Simulation summary

Calculations on Si at the (11-23)[1-100] symmetric tilt grain boundary in hcp Ru (one solute atom per 0.83 nm²) with r²SCAN (remark: this method missed its lab check) yield a segregation energy from a substitutional site in bulk Ru (negative if bound) (most stable site) of -1.02 eV.